Simulation summary

[DFT-r2SCAN] BiSc5Te4 (space group Immm): G-modulus = 34 GPa, modulus of elasticity = 87 GPa
[r2SCAN+rVV10] Tc2Ti3Zn (space group P-3m1): G-modulus = 72 GPa, modulus of elasticity = 192 GPa
[DFT-r2SCAN] chalcopyrite InLiS2 (space group I-42d): G-modulus = 18 GPa, modulus of elasticity = 47 GPa
[DFT-r2SCAN] shortite C3Ca2Na2O9: G-modulus = 36 GPa, modulus of elasticity = 92 GPa
[r2SCAN+rVV10] MgCd2Te3 (space group Cc): G-modulus = 13 GPa, modulus of elasticity = 36 GPa
[DFT-r2SCAN] Ga2Ni6Sm3 (space group Im-3m): G-modulus = 50 GPa, modulus of elasticity = 128 GPa
[r2SCAN+U] BiCa2CrO6 (space group Cmc21): G-modulus = 33 GPa, modulus of elasticity = 86 GPa
[DFT-r2SCAN] CTeZr2 (space group P63/mmc): G-modulus = 96 GPa, modulus of elasticity = 236 GPa
[r2SCAN+rVV10] KLiO (space group P4/nmm): G-modulus = 31 GPa, modulus of elasticity = 78 GPa
[DFT-r2SCAN] Ti6C2O (space group P42/mnm): G-modulus = 121 GPa, modulus of elasticity = 301 GPa
[DFT-r2SCAN] O9Sc2V4 (space group P-3c1): G-modulus = 87 GPa, modulus of elasticity = 229 GPa
[r2SCAN+rVV10] HgK2SnTe4 (space group I-42m): G-modulus = 13 GPa, modulus of elasticity = 32 GPa
[DFT-r2SCAN] In3Pd12Ta (space group Cmmm): G-modulus = 62 GPa, modulus of elasticity = 166 GPa
[DFT-r2SCAN] Ba2Mg5Pb3 (space group Ibam): G-modulus = 20 GPa, modulus of elasticity = 51 GPa
[DFT-r2SCAN] IrPt5 (space group C2/m): G-modulus = 79 GPa, modulus of elasticity = 218 GPa
[r2SCAN+rVV10] ErFS (space group P4/nmm): G-modulus = 70 GPa, modulus of elasticity = 176 GPa
[r2SCAN+rVV10] PdYZn (space group Pnma): G-modulus = 26 GPa, modulus of elasticity = 72 GPa
[r2SCAN+rVV10] LiSbSe3Sn (space group P21/c): G-modulus = 18 GPa, modulus of elasticity = 44 GPa
[DFT-r2SCAN] Al4Mg8Sr (space group I4/mmm): G-modulus = 31 GPa, modulus of elasticity = 76 GPa
[DFT-r2SCAN] orthorhombic O5V2 (space group Pmmn): G-modulus = 35 GPa, modulus of elasticity = 88 GPa
[DFT-r2SCAN] johachidolite AlB3CaO7: G-modulus = 130 GPa, modulus of elasticity = 319 GPa
[r2SCAN+rVV10] ordered Mg0.25Zn0.75Te (space group P-43m): G-modulus = 21 GPa, modulus of elasticity = 54 GPa
[r2SCAN+rVV10] Cu2FeSc8 (space group C2/m): G-modulus = 38 GPa, modulus of elasticity = 98 GPa
[DFT-r2SCAN] Cu2La (space group P6/mmm): G-modulus = 18 GPa, modulus of elasticity = 49 GPa
[DFT-r2SCAN] Fe5B2 (space group C2/c): G-modulus = 86 GPa, modulus of elasticity = 226 GPa
[DFT-r2SCAN] Sr2FePdO6 (space group R-3): G-modulus = 40 GPa, modulus of elasticity = 110 GPa
[DFT-r2SCAN] Mn2AgZn9 (space group P4/mmm): G-modulus = 45 GPa, modulus of elasticity = 118 GPa
[DFT-r2SCAN] Fe3Ir2 (space group C2/m): G-modulus = 106 GPa, modulus of elasticity = 274 GPa
[r2SCAN+rVV10] AsCe4S3 (space group I4/mmm): G-modulus = 48 GPa, modulus of elasticity = 120 GPa
[DFT-r2SCAN] Ca5Ti2N6 (space group C2/c): G-modulus = 39 GPa, modulus of elasticity = 102 GPa
[DFT-PBEsol] CoPZr (space group Pnma): G-modulus = 128 GPa, modulus of elasticity = 321 GPa
[DFT-r2SCAN] Hf3Si2 (space group P4/mbm): G-modulus = 105 GPa, modulus of elasticity = 255 GPa